the gas-phase protolysis Ni(acac)2 + CH3CH(CH3)OH → Ni(CH3CH(CH3)O)(acac) + Hacac (Hacac: acetylacetone (enol), acac: acetylacetonate) was studied in collision-limit rate theory on ωB97M-V//ωB97X-D3(BJ) (remark: this method missed its lab check on rates; no saddle was found, and the real rate may be far lower; a ground state's spin is unsure), where its log₁₀ of an upper limit to the reaction efficiency per collision at 100 °C in the high-pressure limit equals -14.0, its log₁₀ of an upper limit to the reaction efficiency per collision at 200 °C in the high-pressure limit equals -11.0, its log₁₀ of an upper limit to the reaction efficiency per collision at 300 °C in the high-pressure limit equals -9.0 and its log₁₀ of an upper limit to the reaction efficiency per collision at 400 °C in the high-pressure limit equals -7.6.